First-principles data

crystal	case	functional	remark	E_removal (easiest site found, any ligands from the surface) [eV]
bare Pt(111) following bromine adsorption, 5.0 × 10¹⁴ cm⁻² Br added	removal of one surface atom as PtBr4(g), 0.80 nm² surface cell	rev-vdW-DF2//r2SCAN+rVV10	not checked against measurements; an upper bound; r2SCAN+rVV10's magnetism here may be an artefact	6.63
initially bare diamond(100), with symmetric dimers (2×1), after adsorbing 4.0 F per nm²	removal of one surface atom as CF2(g), 1.01 nm² cell	rev-vdW-DF2//r2SCAN+rVV10	not checked against measurements; an upper bound; its electronic state is in doubt; r2SCAN+rVV10's magnetism here may be an artefact	8.34
initially clean α-Al2O3(0001) surface after adsorption of 15.3 HF molecules per nm²	removal of one surface atom as AlF3(g), 1.37 nm² surface cell	r2SCAN+rVV10	not checked against measurements; a rebuilt layer, which a real surface needn't reach; an upper bound	5.83
initially bare Mo(110), after adsorbing 14.3 F per nm²	removal of one surface atom as MoF6(g), 0.84 nm² cell	rev-vdW-DF2//r2SCAN+rVV10	not checked against measurements; an upper bound	6.93
hydroxylated anatase TiO2 (001) (4.7 terminal OH nm⁻²) loaded with 6.2 HCl nm⁻²	removal of one surface atom as H2O(g), 1.28 nm² surface cell	r2SCAN+rVV10	not checked against measurements; an upper bound	0.83
F-adsorbed Ge(100) (θ = 4.7 F/nm², clean starting surface: p(2×2), buckled dimers)	removal of one surface atom as GeF2(g), 1.28 nm² surface cell	rev-vdW-DF2//r2SCAN+rVV10	not checked against measurements; an upper bound	2.03
O-covered TiN(100) at a coverage of 22.4 O atoms/nm², starting from the clean surface	removal of one surface atom as TiO2(g), 0.71 nm² surface cell	RPBE//r2SCAN+rVV10	not checked against measurements; a rebuilt layer, which a real surface needn't reach; an upper bound; the slab may be too thin	5.29
initially clean wurtzite ZnO(10-10) surface after adsorption of 11.9 H atoms per nm²	removal of one surface atom as H2O(g), 1.34 nm² surface cell	RPBE//r2SCAN+rVV10	not checked against measurements; an upper bound	0.75
initially bare α-MoO3(010), after adsorbing 5.4 HF per nm²	removal of one surface atom as H2O(g), 1.29 nm² cell	RPBE//r2SCAN+rVV10	not checked against measurements; a rebuilt layer, which a real surface needn't reach; an upper bound; the slab may be too thin	0.60
rearranged OH-bearing amorphous SiO2 surface at an adsorbed HF coverage of 0.7 nm⁻²	removal of one surface atom as H2O(g), 1.45 nm² surface cell	HSE06//r2SCAN+rVV10	not checked against measurements; a rebuilt layer, which a real surface needn't reach; an upper bound; one patch of a glass that a learned potential made	0.87
initially bare monoclinic ZrO2(-111), after adsorbing 6.8 HF per nm²	removal of one surface atom as H2O(g), 1.33 nm² cell	rev-vdW-DF2//r2SCAN+rVV10	not checked against measurements; a rebuilt layer, which a real surface needn't reach; an upper bound	1.32
initially bare CoSi2(111), ending in a Si-Co-Si trilayer, after adsorbing 12.8 H per nm²	removal of one surface atom as Co(g), 1.10 nm² surface cell	RPBE//r2SCAN+rVV10	not checked against measurements; an upper bound	5.35